{"formula": "Li2AgAsS4", "sg": "I-42m", "case": "(100) surface, 13.9 Å film", "xc": "GGA-PBEsol", "specific surface energy [J m⁻²]": 0.49}
{"formula": "RuAsTe", "sg": "P21/c", "case": "(001) surface, 5.9 Å film", "xc": "HSE", "remark": "doubtful: it includes the strain energy of another functional's geometry", "specific surface energy [J m⁻²]": 1.10}
{"formula": "L10 VRh", "case": "(101) facet, 6.5 Å film", "xc": "MACE-MPA-0 (machine-learned potential)", "specific surface energy [J m⁻²]": 1.95}
{"formula": "CaCoF₄", "sg": "No. 88", "case": "(101) facet, 9.4 Å film", "xc": "r2SCAN+rVV10", "specific surface energy [J m⁻²]": 0.82}